r²SCAN gives Si on La's site in hexagonal La2O3 in P-3m1 (net spin 1 μB at charge 0 and 0 μB at charge -1, in a metastable form at charge -1) (remark: one charge is never the lowest (negative U); depends on the cell's size) a mass-weighted atomic displacement between the relaxed 0 and -1 charge states of 2.06 amu^½ Å and a largest atom displacement on changing charge state, 0/-1 of 0.08 angstrom. rev-vdW-DF2 gives the step in which adsorbed CHCHCHCHCH and adsorbed O react to give adsorbed CHCHCCHCH and adsorbed OH on Rh(100) a stretched C-H bond length in the TS geometry (bond breaking) of 1.49 angstrom, a H-O bond length in the transition state (forming bond) of 1.40 angstrom, an imaginary frequency of the transition state (magnitude, rigid slab) of 1560 cm^-1, a net adsorbate charge at the transition state from Bader analysis of -1.16 e and a ZPVE correction to the forward barrier height of -0.12 eV. HISS + one-dimensional multiphonon theory with HSE06 coupling predicts that zirconium-site strontium in m-ZrO₂ (spin state with total moment 1 μB for defect charge -1 and 0 μB for defect charge -2) (remark: one charge is never the lowest (negative U); the host also self-traps holes; from an extrapolated curve; near or past the s-wave limit, so it only shows fast capture; such values missed their lab check badly, and real capture can be far faster) has a direct multiphonon-emission cross section for valence-band hole capture at room temperature, q = -2 of 1.1e-13 cm². PBEsol on HSE06 geometries predicts that Ca on Hf's site next to N on O's site in monoclinic HfO2 in P21/c (charge +1, spin 1, on the O site with 3 Hf at a mean 2.08 Å, about C1 symmetry, nucleus: N with 1 O at 1.26 Å, 2 Hf at 2.30 to 2.93 Å and 1 Ca at 2.37 Å, part of the defect and with the most spin) has a ¹⁴N isotropic hyperfine coupling constant of 16.1 MHz, a nitrogen-14 anisotropic hyperfine parameter (A∥ − a)/2 of -17.0 MHz, a ¹⁴N nuclear quadrupole coupling constant of 2.31 MHz and a local spin population from Voronoi analysis of 1.221 electrons. PBEsol gives the band of the bend of CH bonded to two C and W (mixed with the bend of CH bonded to two C and three W; C-C stretch of CH bonded to two C and W; the higher in wavenumber of 2 such; one mode per cell) at the reacting site after the step RuCp2 → Ru(C5H5)* + C5H5* on uncovered (110) face of tungsten (cell area 1.1 nm²) (remark: not checked against measurements; the product may have lower forms) an absolute IR intensity A per cell (E-field perpendicular to the surface) of 0.2 km/mol. HSE06 ΔSCF on r2SCAN+rVV10 geometries gives a C atom (bonded to 2 O and C, and to Ge of the surface) of intact adsorbed CF3COOH on adsorbate-free Ge(100) with buckled Ge-Ge dimers in a p(2×2) arrangement (surface concentration Γ = 0.78 nm⁻²) a C 1s binding energy (referenced to the vacuum level of the adsorbate-free surface, calibrated to one measured line) of 291.61 eV. HSE06 predicts that O interstitial near the o-Hf₀.₅Zr₀.₅O₂(100)/a-Al₂O₃ interface (4.4 Å into the amorphous Al2O3 from interface 1, bonded to 3 Al at charge 0, bonded to 3 Al at charge -2, Fermi level at the VBM of orthorhombic Hf0.5Zr0.5O2, against O2 molecules) (remark: one site in one model; not converged with the cell's size; its depth differs with its charge; not checked against measurements) has a ΔH_f (q = -2) of 5.84 eV. optB86b-vdW on r2SCAN geometries predicts that tantalum-site magnesium in TaC in Fm3̄m (remark: not checked against measurements) has a defect formation energy of dissolved Mg, chemical potentials fixed by bulk Mg and bulk Ta of 1.36 eV.